DFT-HSE06 run on C on Si's site near the interface of nitrided SiO2 on the polar faces of 4H-SiC, defect 1.9 Å deep in amorphous SiO2 from interface no. 2, nitridated SiO2 on the C face of (000-1) 4H-SiC, at a site bound to 4 O (remark: one site in one model; includes a wider rearrangement of the stack; its rebonding leaves an atom further out short of a bond; involves a charge that breaks a bond of the interface's own; not converged with the cell's size; this method missed its lab check) finished: defect level (0/-1) above EV of 4H-SiC = 1.95 eV, E_CBM − ε(0/-1) in 4H-SiC = 1.19 eV, ε(0/-1) − E_VBM, a-SiO2 = 4.23 eV, EC − Et (0/-1, a-SiO2) = 3.24 eV, defect level (-1/-2) above EV of 4H-SiC = 2.22 eV, E_CBM − ε(-1/-2) in 4H-SiC = 0.92 eV